DFT results

tetragonal La2MgSi2 (001) surface (P4/mbm), slab: large; r²SCAN; meta-GGA (r2SCAN) adsorption energy for *S: -4.17 eV
tetragonal Rh18Zn11B8 (P4/mbm); r²SCAN (remark: −2.83 eV on another face); meta-GGA (r2SCAN) adsorption energy for *S: -1.781 eV
Cr3Si-type trimolybdenum silicide; r²SCAN (remark: −3.44 eV on another face); meta-GGA (r2SCAN) adsorption energy for *S: -2.70 eV
Ca2Rh3Al5 (Ibam); r²SCAN (remark: −3.21 eV on another face); meta-GGA (r2SCAN) adsorption energy for *S: -2.564 eV
ScPt7Ge2 (I4/mmm), (001) surface, slab: large; r²SCAN; meta-GGA (r2SCAN) adsorption energy for *S: -2.134 eV
monoclinic Hf4BN2 (31-1) surface (C2/m), slab: large; r²SCAN; meta-GGA (r2SCAN) adsorption energy for *S: -3.84 eV
hexagonal Hf2Ta2Al3 (P6/mmm); r²SCAN (remark: −3.43 eV and −3.51 eV on other faces); meta-GGA (r2SCAN) adsorption energy for *S: -2.88 eV
NdNi2Ge2 (I4/mmm), (001) surface; r²SCAN; meta-GGA (r2SCAN) adsorption energy for *S: -3.04 eV
MoSi2-type Ti2Zn (103) surface, slab: large; r²SCAN; meta-GGA (r2SCAN) adsorption energy for *S: -3.73 eV
ThCr2Si2C (P4/mmm), (102) surface, slab: large; r²SCAN; meta-GGA (r2SCAN) adsorption energy for *S: -2.30 eV
orthorhombic NbPdGe (001) surface (Pnma), slab: large; r²SCAN; meta-GGA (r2SCAN) adsorption energy for *S: -3.218 eV
PdSe (P42/m), (121) surface, slab: large; r²SCAN; meta-GGA (r2SCAN) adsorption energy for *S: -0.40 eV
orthorhombic BaPd3Au2 (Cmmm), slab: large; r²SCAN (remark: −1.77 eV and −2.03 eV on other faces); meta-GGA (r2SCAN) adsorption energy for *S: -2.46 eV